DFT results

We ran r²SCAN on NaAgS (P6₃/mmc) and found that its hole mass (harmonic mean over directions) is 0.173 m_e.